First-principles data

BaCu₂GeS₄ (P3₁21), (101̄0) face, S-terminated, with S and BaCu beneath; r²SCAN; Δz of surface S (positive away from the slab center) -0.72 angstrom
SrFe3(P2O7)2 (P21/c), (010) surface, ending in O (out of FeO2) over O, P, O, FeO (out of FeO2) and O; r2SCAN+U; Δz of surface O (positive away from the slab center) 0.20 angstrom
Ba₂BiSb₂ (Immm), (011) face, Sb-terminated, with Ba beneath; r2SCAN+rVV10; Δz of surface Sb (positive away from the slab center) -0.03 angstrom
NbVO₅ (Pnma), (101) face, O-terminated, with 2 O and V beneath; r²SCAN; Δz of surface O (positive away from the slab center) 0.09 angstrom
Sc₅AsS₄ (Immm), (011) face, terminated by a half layer of Sc, with S, Sc, S, Sc and As beneath; r²SCAN; Δz of surface Sc (positive away from the slab center) -0.23 angstrom
Sr2GaAsSe5 (Cmc21), (100) surface, ending in Sr2GaAsSe5 over Sr2GaAsSe5; r2SCAN+rVV10; Δz of surface Sr (positive away from the slab center) -0.15 angstrom; Δz of surface As (positive away from the slab center) -0.36 angstrom; Δz of surface Ga (positive away from the slab center) -0.42 angstrom
AgFeV₂O₇ (P1̄), (001) face, O-terminated, with Ag beneath; r2SCAN+U; Δz of surface O (positive away from the slab center) -0.15 angstrom
Ba₃NbP₃O (Pnma), (001) face, Ba₃P-terminated, with 2 P beneath; r2SCAN+rVV10; Δz of surface P (positive away from the slab center) 0.03 angstrom
Sc5SbSe5 (C2/m), (001) surface, ending in half a plane of Se over Sc and Se; r²SCAN; Δz of surface Se (positive away from the slab center) -0.01 angstrom
Os4Al13 (C2/m), (001) surface, ending in Al over Al and Al; r²SCAN; Δz of surface Al (positive away from the slab center) -0.19 angstrom
Pd₂₁Ge₈ (I4₁/a), (101) face, Pd-terminated, with Pd₂Ge beneath; r²SCAN; Δz of surface Pd (positive away from the slab center) -0.25 angstrom
Rb₂PuO₂Cl₄ (C2/m), (110) face, Cl-terminated, with Rb beneath; r2SCAN+rVV10; Δz of surface Cl (positive away from the slab center) 0.07 angstrom
InAsO₄·H₂O (P1̄), (010) face, terminated by H (out of OH), with O, H, O (out of OH) and In beneath; r²SCAN; Δz of surface H (positive away from the slab center) -0.41 angstrom
TmCd₃ (Cmcm), (001) face, TmCd₃-terminated, with TmCd₃ beneath; r²SCAN; Δz of surface Tm (positive away from the slab center) -0.06 angstrom; Δz of surface Cd (positive away from the slab center) 0.14 angstrom
Fe₃GeTe₂ (P6₃/mmc), (0001) face, Te-terminated, with Fe beneath; r2SCAN+rVV10; Δz of surface Te (positive away from the slab center) 0.00 angstrom
Magnéli phase V₉O₁₇, (001) face, O-terminated, with V₂O, O and O beneath; r²SCAN; Δz of surface O (positive away from the slab center) 0.40 angstrom
Ca₂ScRh₄As₃ (P4̄m2), (112) face, As-terminated, with Rh beneath; r²SCAN; Δz of surface As (positive away from the slab center) 0.02 angstrom
ErCo₂B₂ (I4/mmm), (001) face, terminated by a half layer of Er, with B beneath; r²SCAN; Δz of surface Er (positive away from the slab center) -0.33 angstrom
Ca₅CuO₆ (C2/m), (131) face, Ca₅CuO₆-terminated, with Ca₅CuO₆ beneath; r²SCAN; Δz of surface Cu (positive away from the slab center) -0.13 angstrom
Sr3YFeO6 (R-3c), (10-11) surface, ending in half a plane of Fe over O; r2SCAN+U; Δz of surface Fe (positive away from the slab center) -0.23 angstrom
YFe₂Si₂ (I4/mmm), (103) face, Fe-terminated, with Si beneath; r²SCAN; Δz of surface Fe (positive away from the slab center) -0.37 angstrom
BaNd₂CoO₅ (Immm), (100) face, BaNd₂CoO₅-terminated, with BaNd₂CoO₅ beneath; r2SCAN+U; Δz of surface Nd (positive away from the slab center) -0.07 angstrom; Δz of surface Ba (positive away from the slab center) -0.44 angstrom; Δz of surface Co (positive away from the slab center) -0.02 angstrom
BaMg(CO3)2 (R-3m), (0001) surface, ending in half a plane of Ba over CO3; r²SCAN; Δz of surface Ba (positive away from the slab center) -0.54 angstrom
pyroxene NaMnGe₂O₆, (110) face, O-terminated, with MnO beneath; r2SCAN+U; Δz of surface O (positive away from the slab center) 0.04 angstrom